First-principles data

We ran r²SCAN on B1-phase AlN with Be occupying 16.7% and Sn occupying 16.7% of cation sites (zero external stress, random alloy modelled by one Al₃₂Be₈Sn₈N₄₈ SQS) (remark: not checked against measurements) and found that its lattice constant a is 4.150 Å.
When nonpolar layered hexagonal AlN with its layers held flat and titanium substituting for 8.33% of the cations and carbon for 8.33% of the anions (zero external stress, random alloy modelled by one Al₄₄Ti₄C₄N₄₄ SQS) is calculated with DFT-LDA (remark: not checked against measurements), the lattice constant a is 3.301 Å and the lattice constant c is 4.131 Å.
We ran DFT-LDA on planar-constrained hexagonal h-AlN with 8.33% of the cations replaced by Zn and 8.33% by Zr (on a wurtzite-phase (0001) template at -1% epitaxial strain, single quasirandom Al₄₀Zn₄Zr₄N₄₈ supercell) (remark: not checked against measurements) and found that its lattice constant a is 3.115 Å and its lattice constant c is 4.546 Å.
We ran r²SCAN+rVV10 on rock-salt MgO with 2 Ti for Mg and 4 Li for Mg in 16 formula units (lowest arrangement found, stress-free, space group C2/m, pseudocubic axes a ≤ b ≤ c) (remark: not checked against measurements) and found that its lattice constant a is 4.162 Å, its lattice constant b is 4.162 Å, its lattice constant c is 4.176 Å, its volume per formula unit is 18.08 Å³ and its largest deviation of a cell angle from 90° is 0.1 degrees.
We ran DFT-LDA on (La + W)-doped rutile TiO₂ (16-f.u. cell, Ti sites substituted with 2 La and 1 W) (energetically most favorable arrangement found, stress-free (P1), referred to the ideal rutile cell with a ≤ b) (remark: not checked against measurements; the rutile cell is partly reconstructed; the rutile cell can't hold a distortion that may lower it) and found that its lattice constant a is 4.707 Å, its lattice constant b is 4.709 Å, its lattice constant c is 3.079 Å, its volume per formula unit is 33.91 Å³ and its largest deviation of a cell angle from 90° is 4.8 degrees.
When HfOsGe (P-62m) is calculated with RPBE (remark: the lattice has imaginary phonons at 295 K in one or more functionals), the lattice constant a is 6.7621 Å and the lattice constant c is 3.8359 Å.
When polar orthorhombic (Pca21) ZrO2 with Ca on 6.25% of the cation sites and compensating vacancies on 3.12% of the O sites ((111) film at 0% biaxial strain, one quasi-random Zr30Ca2O62 cell) is calculated with r²SCAN+rVV10 (remark: not checked against measurements; the polar phase is strongly distorted), the lattice constant a is 5.216 Å, the lattice constant b is 5.096 Å and the lattice constant c is 5.147 Å.
When a perovskite BaTiO₃ supercell of 8 formula units with 1 Ba replaced by Bi and another 1 by Li (lowest-energy configuration found, zero stress, space group P4mm, pseudocubic axes with a ≤ b ≤ c) is calculated with GGA-PBEsol (remark: not checked against measurements), the lattice constant a is 3.924 Å, the lattice constant b is 3.924 Å, the lattice constant c is 4.108 Å, the volume per formula unit is 63.26 Å³ and the mean bond angle at the anions that join octahedra is 170.4 degrees.
When nonpolar layered hexagonal Al₀.₆₇Sc₀.₃₃N with its layers held flat and zinc substituting for 2.08% of the cations and oxygen for 2.08% of the anions (zero external stress, random alloy modelled by one Al₃₁Sc₁₆ZnN₄₇O SQS) is calculated with r²SCAN+rVV10 (remark: not checked against measurements), the lattice constant a is 3.427 Å and the lattice constant c is 4.296 Å.
We ran GGA-PBEsol on rock salt Al0.75Sc0.25N with Mg on 4.17% of the cation sites and Hf on 4.17% of the cation sites (stress-free, one quasi-random Al32Sc12Hf2Mg2N48 cell) (remark: not checked against measurements) and found that its lattice constant a is 4.208 Å.
When planar-constrained hexagonal h-GaN with 25% of the cations replaced by Be and 25% by Si (zero external stress, random alloy modelled by one Ga₂₄Be₁₂Si₁₂N₄₈ SQS) is calculated with r²SCAN (remark: not checked against measurements), the lattice constant a is 3.107 Å and the lattice constant c is 4.798 Å.
When ZnO in the NaCl (B1) structure with 8.33% gallium on the metal sites and compensating metal vacancies on 4.17% of them (zero external stress, random alloy modelled by one Zn₄₂Ga₄O₄₈ SQS) is calculated with r²SCAN, the lattice constant a is 4.257 Å.